## Ga2In3Sn2 (100) [C2/m, No. 12], 5.1-Å-thick slab
PBEsol+D3(BJ) results
mean density of states in a window of roughly ±0.2 eV centred on EF: 0.514 states/eV per atom

## BC4CuN4 [P-43m, No. 215], C-site Sb, 1/16 substitution
r2SCAN results
total magnetic moment per cell: 1 μB
largest local magnetic moment (spin contribution): 0.269 μB